dissociation of adsorbed NHNH into adsorbed NHN and H on Ir(100) by rev-vdW-DF2 (remark: not checked against measurements) -> reaction energy (each species adsorbed separately) 0.11 eV
clean Ru(0001) surface, surface Ru atom (bonded to 9 Ru, and to N of the adsorbate; 0.1 Å above the adsorbate-free surface's top heavy atom; one of 4 alike) beside intact adsorbed W(NtBu)2(NMe2)2, at a coverage of 0.63/nm² by PBEsol ΔSCF on r2SCAN+rVV10 geometries (remark: its lab check passed, but had no case like this; partly dissociated, with a bond stretched by over 18%; at best metastable, as a reacted form is lower) -> core-level Ru 3d5/2 binding energy (from the Fermi level, calibrated to one measured line) 279.81 eV, core-level Ru 3d5/2 binding-energy shift (relative to the substrate's own line) -0.19 eV
hydroxylated anatase TiO$_2$(001) with 4.7 terminal OH/nm², reaction OH* + MeSO3H → O3SMe* + H2O (surface group's replacement), lateral cell area of 1.28 nm² by RPBE//r2SCAN+rVV10 (remark: not checked against measurements; a higher saddle may lie on the way; the saddle covers only a later part of the step; the saddle covers only part of the step) -> reverse barrier (from the adsorbed products) -0.06 eV
reaction Sc(acac)3* → Sc(CH3C(O)CHC(CH2)O)(acac)2* + H* on Al/Sc-terminated Al3Sc(111) precovered with 1.5 acac per nm², 2.03 nm² cell, acac: acetylacetonate by rev-vdW-DF2 (remark: this method missed its lab check on clean surfaces' barriers; the barrier may be too high, as the path starts above the reactants' lowest state; the layer rearranges into a higher form than its reference, and a lower one may exist) -> activation barrier from the adsorbed reactant 1.06 eV, energy of the transition state relative to the gas-phase reactant -1.37 eV
the reaction IrF6* → IrF5* + F* on Si-terminated IrSi(011) (axes b < a < c) precovered with 7.6 Si per nm², 1.57 nm² cell by harmonic transition-state theory on optB88-vdW//rev-vdW-DF2 (remark: the same calculation in rev-vdW-DF2 missed its lab check on clean surfaces' barriers; the surface itself rearranges; an adsorbed state may be short-lived; it may split as it lands; may be too fast, as any rise to the separated fragments isn't counted; further bonds break past the saddle) -> log10 of the forward rate constant in s⁻¹ (200 °C) 12.3, log10 of the forward rate constant in s⁻¹ (300 °C) 12.4, log10 of the forward rate constant in s⁻¹ (400 °C) 12.5
the reaction SiH3Cl* → SiH2Cl* + H* on Ni/Si-terminated NiSi(111) precovered with 1.9 Me-amd per nm², 1.54 nm² cell, Me-amd: N,N'-dimethylacetamidinate by RPBE//rev-vdW-DF2 (remark: the layer rearranges into a higher form than its reference, and a lower one may exist; the search may have missed a lower arrangement of the layer; the barrier may be too low, as DFT didn't follow the whole path; getting through the layer probably has a higher barrier; the clean surface's cell may differ in width; the clean surface's value is doubtful; it binds differently on the clean surface) -> energy of the transition state less that on the clean surface, both relative to the gas -0.33 eV
pristine (-111) facet of m-HfO$_2$, C atom (in C4H9O; bonded to O and 3 C) of reacted tBuOH (split into C4H9O (on Hf) and H (on O)), at a coverage of 0.76/nm² by PBEsol ΔSCF on r2SCAN+rVV10 geometries (remark: not checked against measurements; other products may be lower) -> core-level C 1s binding-energy shift (relative to C bonded to O and 3 C in gaseous tBuOH) -0.74 eV
amorphous In-Ga-Zn oxide (In:Ga:Zn = 1:2:1), O atom (neighbours Ga at 1.83 Å (which has 4 O), Ga at 1.86 Å (4 O), Zn at 2.02 Å (4 O)), defect-free, quenched sample 6, 1 eV broadening, energy scale calibrated to ZnO's measured peak by r2SCAN with half a core hole (remark: not checked against measurements; a learned potential made the glass) -> peak cross-section of the O K-edge absorption (1st of 3 peaks) 0.99 Mb, peak cross-section of the O K-edge absorption (2nd of 3 peaks) 1.19 Mb, peak cross-section of the O K-edge absorption (3rd of 3 peaks) 0.45 Mb
gas-phase conversion of Nb(NH$_2$)$_3$F$_2$ to Nb(NH$_2$)$_4$F via protonolysis by NH$_3$ with release of HF by collision-limit rate theory on ωB97M-V//ωB97X-D3(BJ) (remark: this method missed its lab check on rates; no saddle was found, and the real rate may be far lower) -> log10 of an upper bound on the rate constant in cm³ molecule⁻¹ s⁻¹ (100 °C, high-pressure limit) -23.8, log10 of an upper bound on the rate constant in cm³ molecule⁻¹ s⁻¹ (200 °C, high-pressure limit) -20.8, log10 of an upper bound on the rate constant in cm³ molecule⁻¹ s⁻¹ (300 °C, high-pressure limit) -18.7, log10 of an upper bound on the rate constant in cm³ molecule⁻¹ s⁻¹ (400 °C, high-pressure limit) -17.3
Mo₅Si₃ film grown by thermal ALD from successive Mo(CO)₆, SiH₄ and H₂ exposures, in that order, on Si-terminated Mo₅Si₃(110), doses: 10 Pa for 2 s then 100 Pa for 10 s then 100 Pa for 10 s, with 5 s purges by a mean-field microkinetic model on r2SCAN+rVV10//rev-vdW-DF2 (worse than guessing on published processes) (remark: this model missed its lab check; growth from the precursor alone may be false; the model has no sink for the precursor's carbon, so any that stays limits growth; unlimited, CVD-like growth from an endless supply of gas, off the film's composition) -> net Mo growth per cycle (400 °C) 0.21 atoms/nm², net Si growth per cycle (400 °C) 0.43 atoms/nm²
Al$_{0.75}$Sc$_{0.25}$N in the flat-layer P6_3/mmc-type hexagonal structure (planarity imposed), cation sites 6.25% occupied by Hf and 2.08% vacant for charge neutrality, on a wurtzite-phase (0001) template at -2% epitaxial strain, single quasirandom Al$_{32}$Sc$_{12}$Hf$_3$N$_{48}$ supercell by DFT-PBEsol (remark: not checked against measurements) -> lattice constant a 3.216 Å, lattice constant c 4.575 Å
4H-SiC (P63mc), Mg on Si's site next to Si on C's site, 4H polytype, charge -1, spin 1/2, on the quasi-cubic site of C and the quasi-cubic site of Si, about C3v symmetry, nucleus: Si with 4 C at 1.90 to 1.91 Å, 3.26 Å from the atom with the most spin by hybrid DFT (HSE06) (remark: the isotropic part lacks core polarization) -> principal ²⁹Si hyperfine value (smallest in size) -24.5 MHz, principal ²⁹Si hyperfine value (middle in size) -24.5 MHz, principal ²⁹Si hyperfine value (largest in size) -25.2 MHz
Ga$_2$O$_3$ in the amorphous state, O atom (bonded to 3 Ga; 2.65 Å from the defect) (the higher in coupling of 2 such) at an O vacancy holding one H (charge +1; as H on metal; the missing O was bonded to 3 Ga; nearest metals Ga at 1.9 Å, Ga at 1.9 Å, Ga at 2.2 Å, Ga at 3.2 Å and Ga at 3.4 Å) by HSE06 on r2SCAN geometries (remark: such values missed their lab check; a learned potential made the glass) -> quadrupole coupling C_Q of ¹⁷O 7.30 MHz
unsupported 6-cation-layer (100) slab cleaved from ferroelectric o-ZrO$_2$ (Pca21), c-axis polarization, clean 1×2 cell, 1 substitutional Mg on Zr and 1 O vacancy per 51 Å² cell, dopants at mid-thickness by r2SCAN on r2SCAN+rVV10 geometries (remark: not checked against measurements; the doped film is only metastable; includes a rearrangement of a face) -> solution energy (taking up rock-salt MgO and giving off monoclinic ZrO2) 1.524 eV per Mg, magnitude of the change on doping in the vacuum-level step 0.17 eV
Ga segregated at the Σ5 (310)[001] symmetric tilt grain boundary in fcc Al, area per solute atom of 1.01 nm² by DFT-PBEsol (remark: only its sign in r2SCAN was checked against measurements) -> Rice-Wang change in the work of separation per solute atom (negative if embrittling) (solute at its most stable site on either fracture surface) -0.29 eV
HfO$_2$:Sc (Pca2₁, 6.25% cation-site substitution, 1.56% of O sites vacant for charge balance), (111) epitaxial film, biaxial strain of +1%, alloy modelled by one Hf$_{30}$Sc$_2$O$_{63}$ SQS, spatially uniform switching via a tetragonal structure by DFT (r2SCAN) (remark: the same calculation in r2SCAN+rVV10 missed its lab check; the tetragonal structure is distorted; real films switch at far lower fields) -> intrinsic coercive field from the path's steepest slope (forward) 14.5 MV/cm, intrinsic coercive field from the path's steepest slope (backward) 15.0 MV/cm
amorphous oxide with a metal composition of In:Ga:Zn = 3:1:1, O atom (neighbours Zn at 1.84 Å (which has 3 O), Zn at 1.89 Å (4 O), In at 2.07 Å (5 O); 2.65 Å from the defect) at an O vacancy (charge 0; the missing O was bonded to 3 In and 1 Zn; nearest metals In at 1.8 Å, In at 2.1 Å, Zn at 2.4 Å, In at 2.4 Å and Ga at 2.9 Å) by LAK ΔSCF on r2SCAN geometries (remark: not checked against measurements; a learned potential made the glass) -> core-level O 1s binding-energy shift (relative to its element's mean in the defect-free film) 0.52 eV
sapphire (Al$_2$O$_3$), Hf–vacancy complex ($\mathrm{Hf_{Al}}$–$\mathrm{V_{Al}}$), charge +1, spin 3/2, about C1 symmetry, nucleus: O with 3 Al at 1.84 to 2.00 Å, 3.06 Å from the atom with the most spin by DD-PBE0 on HSE06 geometries (remark: the ground state is unsure) -> isotropic ¹⁷O hyperfine coupling a -18.7 MHz, axial ¹⁷O hyperfine coupling b (A∥ = a + 2b) -40.6 MHz, quadrupole coupling eQVzz/h of ¹⁷O -12.8 MHz, net spin on the atom (in its Voronoi cell) 0.780 electrons
amorphous In-Ga mixed oxide with a molar In-to-Ga ratio of 1:1, In atom (bonded to 5 O at 2.03 to 2.32 Å) (the higher in coupling of 2 such), quenched structure 7, no defects by r2SCAN with semicore states (remark: such values missed their lab check, which had only other elements; a learned potential made the glass) -> quadrupole coupling C_Q of ¹¹⁵In 181 MHz
atomic Cl adsorbed on Si-terminated tetragonal MoSi2(112) precovered with 3.6 (Cp) per nm², lateral cell area: 1.65 nm² by rev-vdW-DF2 (remark: this method missed its lab check on clean surfaces; the search may have missed a lower arrangement of the layer) -> adsorption energy (negative if bound) -3.42 eV
amorphous In-Ga-Zn oxide (In:Ga:Zn = 3:2:1), O atom (bonded to 2 In, 1 Ga and 1 Zn at 1.90 to 2.31 Å), defect-free, quenched sample 8 by r2SCAN with semicore states (remark: such values missed their lab check; a learned potential made the glass; the sign means little, as η is near 1) -> quadrupole coupling C_Q of ¹⁷O -1.98 MHz
diamond-cubic Ge (Fd-3m), P on Ge's site next to P on Ge's site, net spin 1 μB at charge +1 and 0 μB at charge 0 by DD-r2SCAN + one-dimensional multiphonon theory with HSE06 coupling (remark: the pair isn't bound at some charges; from an extrapolated curve; other routes probably dominate; such values missed their lab check badly, and real capture can be far faster) -> direct multiphonon capture cross-section at 300 K (electron capture at charge +1) 8.3e-15 cm²
CuZn (#221), under uniaxial tension along [100], all other stress components relaxed by DFT (r2SCAN) -> distance between the Cu-Cu neighbours that the load stretches most (at 0% tensile strain) 2.919 Å, distance between the Cu-Cu neighbours that the load stretches most (at 1% tensile strain) 2.948 Å, distance between the Cu-Cu neighbours that the load stretches most (at 2.5% tensile strain) 2.992 Å, distance between the Cu-Cu neighbours that the load stretches most (at 3.1% tensile strain) 3.010 Å, distance between the Cu-Cu neighbours that the load stretches most (at 3.8% tensile strain) 3.029 Å, distance between the Cu-Cu neighbours that the load stretches most (at 4.4% tensile strain) 3.047 Å
the reaction RhCp(CO)2* → RhCp(CO)* + CO* on Rh(211) precovered with 7.3 CO per nm², 1.78 nm² cell by harmonic transition-state theory on RPBE//rev-vdW-DF2 (remark: may be too fast, as any rise to the separated fragments isn't counted) -> log10 of the forward rate constant in s⁻¹ (200 °C) 11.7, log10 of the forward rate constant in s⁻¹ (300 °C) 11.9, log10 of the forward rate constant in s⁻¹ (400 °C) 12.1, log10 of the reaction probability per collision from the gas (300 °C, if the layer doesn't block it) -6.1
Ti$_2$AlC (#194), vacancy-mediated W diffusion, begun from W on an Al site and an Al vacancy, lowest pair configuration with W relocated to an Ti site by PBEsol on r2SCAN geometries (remark: not checked against measurements; the host rearranges differently round the pair and the lone vacancy) -> solute-vacancy binding energy (positive if they attract) 0.63 eV
bare TiN(100) surface, one impact of a neutral 25 eV Ar atom, normal incidence, aimed 0.1 Å from the highest Ti atom, along a line passing 0.10 Å from Ti 0.2 Å below the top and 0.10 Å from N 2.2 Å below the top, slab at 0 K, depths measured down from the host's highest atom, negative above it by r2SCAN molecular dynamics (remark: one trajectory, not a mean) -> depth of the projectile (at 1.2 fs) -4.07 Å, depth of the projectile (at 7.1 fs) -3.42 Å, depth of the projectile (at 13 fs) -2.77 Å, depth of the projectile (at 18.9 fs) -2.12 Å, depth of the projectile (at 25.2 fs) -1.48 Å, depth of the projectile (at 29.9 fs) -1.18 Å
polar orthorhombic (Pca21) Hf0.5Zr0.5O2 with Ba on 3.12% of the cation sites and compensating vacancies on 1.56% of the O sites, (111) film at -2% biaxial strain, one quasi-random Zr16Hf15BaO63 cell, uniform polarization reversal with oxygen crossing the cation planes, through Pbcm by HSE06 on r2SCAN+rVV10 geometries (remark: not checked against measurements) -> switching barrier 149.4 meV per formula unit
zinc-blende ZnSe (F-43m), In on Zn's site next to interstitial H, charge 0, C3v symmetry, local vibrational mode: the highest of 2, mainly a stretch of In-H by DFT (r2SCAN) (remark: the neighbours' giving way would lower it by roughly 2%) -> anharmonic fundamental wavenumber (along this mode alone) 1480 cm-1, anharmonic first-overtone wavenumber 2925 cm-1, anharmonic fundamental wavenumber (with D in place of H) 1058 cm-1, anharmonic H/D wavenumber ratio 1.399, anharmonic change of the wavenumber (from the harmonic one) -2.4 %
NaCl (#225), under (111)[11-2] shear, all other stress components relaxed by RPBE (remark: past the first instability in r2SCAN) -> true shear stress (at 31.5% shear strain) 2.89 GPa, true shear stress (at 32.4% shear strain) 2.91 GPa, true shear stress (at 33.2% shear strain) 2.93 GPa, true shear stress (at 34.1% shear strain) 2.94 GPa, true shear stress (at 35% shear strain) 2.94 GPa, true shear stress (at 35.9% shear strain) 2.95 GPa
V-substituted 2H-MoS$_2$ (P63/mmc, 3.12% of Mo replaced, N_V = 5.8×10²⁰ cm⁻³), bulk layered host at its undoped r2SCAN+rVV10 lattice constants, regularly spaced neutral dopants, without spin-orbit effects by TASK on r2SCAN+rVV10 geometries (remark: not checked against measurements) -> band velocity relative to the undoped band's (corrected for the array's band folding, at the Fermi surface) 0.98, spectral weight kept by the unfolded band (at the Fermi surface) 83 %, share of the band on V (at the Fermi surface) 8.8 %, share of the band on the replaced atom before doping (at the Fermi surface) 2.1 %
gaseous Zr(OMe)3(OSiMe3), name: trimethoxo(trimethylsiloxo)zirconium by B2GP-PLYP-D3(BJ)//ωB97X-D3(BJ) (remark: not checked against measurements; the ion is at best metastable) -> adiabatic electron affinity -0.44 eV, anion vertical detachment energy 0.91 eV
all-amorphous Al$_2$O$_3$-on-InGaZn$_4$O$_7$ stack, O atom (bonded to 1 Al at 1.79 Å, 2 Zn at 1.93 to 1.97 Å and 1 Mg at 2.17 Å; bonded to the added Mg; 0.5 Å into the amorphous InGaZn4O7 from the interface) at Mg on Zn's site with added H (charge +1; 2.2 Å into the amorphous InGaZn4O7 from the interface) in a stack by HSE06 ΔSCF (remark: atoms' shifts narrowly missed their lab check; one small model of the interface) -> core-level O 1s binding-energy shift (relative to the mean line inside the amorphous InGaZn4O7 without the defect) 0.78 eV